formula  space group  experiment  method  E$_{form}$ [eV atom⁻¹]
KF  Fm-3m  formation enthalpy -567.3 kJ/mol (298 K)  LAK  -3.0